First-principles data

When extra O atom at an interstitial site near the amorphous HfO<sub>2</sub>/amorphous InGaZn<sub>4</sub>O<sub>7</sub> interface (interface 2, depth 0.3 Å (a-HfO<sub>2</sub>), coordinated by 1 O at charge +2 and by 1 Hf, 1 In, 1 Zn at charge -2) is calculated with TASK (remark: one site in one model; shallow levels aren't counted; includes a wider rearrangement of the stack; its depth differs with its charge), the stable charge with the Fermi level at the VBM of amorphous InGaZn4O7 is 2 e and the stable charge with the Fermi level at the CBM of amorphous InGaZn4O7 is -2 e.